| crystal | space group | case | method | remark | result |
|---|---|---|---|---|---|
| Zn₃PtBa | Cmc2₁ | (110) facet, 8.1 Å thick | HSE06 | doubtful: it includes the strain energy of another functional's geometry | surface energy 0.63 J/m^2 |
| WInO₄F | C2/m | O-site S (site 1 of 3), on 1 of 16 sublattice sites | HSE06 | - | calculated largest energy gap near the Fermi level 4.309 eV; calculated energy of the lowest unoccupied state relative to the highest occupied state 4.309 eV |
| Ni₂IrHf₅ | Fmmm | - | rev-vdW-DF2 | - | mean density of states in a window of roughly ±0.4 eV centred on EF 1.003 states/eV per atom |
| 4H-CrBaO₃ | P6₃/mmc | Ba-site Lu (site 1 of 2), on 1 of 8 sublattice sites | r²SCAN | not the ground state | unit cell dimension a 5.602 Å; lattice constant c 9.288 Å; ΔV_atom/V_atom -1.306 % |